First-principles data

| Compound | Space group | Method | Result |
|---|---|---|---|
| Cs4AuCl3 | Cmmm | r2SCAN+rVV10 | average Bader volume per Cs atom 39.9 Å3; average Bader volume per Au atom 49.2 Å3; average Bader volume per Cl atom 40.0 Å3 |
| tetragonal Ba3SrI8 | #139 | r2SCAN+rVV10 | average Bader volume per Ba atom 29.2 Å3; average Bader volume per Sr atom 21.6 Å3; average Bader volume per I atom 51.7 Å3 |
| monoclinic CsTlZnF4 | #11 | r2SCAN meta-GGA | average Bader volume per Cs atom 34.5 Å3; average Bader volume per Tl atom 27.8 Å3; average Bader volume per Zn atom 11.0 Å3; average Bader volume per F atom 16.7 Å3 |
| hexagonal Al3BC3 | #185 | r2SCAN meta-GGA | average Bader volume per Al atom 4.4 Å3; average Bader volume per B atom 3.9 Å3; average Bader volume per C atom 20.9 Å3 |
| trigonal Ba3SrZn8 | #156 | r2SCAN meta-GGA | average Bader volume per Ba atom 27.9 Å3; average Bader volume per Sr atom 21.3 Å3; average Bader volume per Zn atom 23.4 Å3 |
| orthorhombic LuNiGe | #62 | r2SCAN meta-GGA | average Bader volume per Lu atom 14.2 Å3; average Bader volume per Ni atom 15.7 Å3; average Bader volume per Ge atom 19.9 Å3 |
| orthorhombic Lu2W3O12 (lutetium tungstate) | #60 | r2SCAN meta-GGA | average Bader volume per Lu atom 12.1 Å3; average Bader volume per W atom 12.1 Å3; average Bader volume per O atom 19.4 Å3 |
| cubic Zn16Al13 | #217 | r2SCAN meta-GGA | average Bader volume per Zn atom 17.0 Å3; average Bader volume per Al atom 14.4 Å3 |
| triclinic C12H12Cl2CoN2 | #2 | r2SCAN+rVV10 | average Bader volume per N atom 13.6 Å3; average Bader volume per H atom 6.5 Å3; average Bader volume per Co atom 12.2 Å3; average Bader volume per C atom 10.3 Å3; average Bader volume per Cl atom 32.9 Å3 |
| monoclinic Sn6P2TeSe3 | #12 | r2SCAN+rVV10 | average Bader volume per Sn atom 22.4 Å3; average Bader volume per P atom 25.5 Å3; average Bader volume per Te atom 33.4 Å3; average Bader volume per Se atom 29.0 Å3 |
| cubic ScPdZnAl | #216 | r2SCAN meta-GGA | average Bader volume per Sc atom 10.5 Å3; average Bader volume per Pd atom 23.9 Å3; average Bader volume per Zn atom 17.8 Å3; average Bader volume per Al atom 11.8 Å3 |
| orthorhombic RhPtGa | #62 | r2SCAN meta-GGA | average Bader volume per Rh atom 15.1 Å3; average Bader volume per Pt atom 17.7 Å3; average Bader volume per Ga atom 10.2 Å3 |
| monoclinic BaSn(PO4)2 | #12 | r2SCAN meta-GGA | average Bader volume per Ba atom 25.3 Å3; average Bader volume per Sn atom 9.4 Å3; average Bader volume per P atom 2.8 Å3; average Bader volume per O atom 15.9 Å3 |
| tetragonal KRh2SbP | #107 | r2SCAN meta-GGA | average Bader volume per K atom 21.2 Å3; average Bader volume per Rh atom 18.8 Å3; average Bader volume per Sb atom 32.7 Å3; average Bader volume per P atom 22.0 Å3 |
| AgBiZrS4 | Imma | r2SCAN meta-GGA | average Bader volume per Ag atom 23.6 Å3; average Bader volume per Bi atom 21.4 Å3; average Bader volume per Zr atom 12.8 Å3; average Bader volume per S atom 28.1 Å3 |
| CaPdZn3 | Cmcm | r2SCAN meta-GGA | average Bader volume per Ca atom 14.4 Å3; average Bader volume per Pd atom 20.8 Å3; average Bader volume per Zn atom 18.8 Å3 |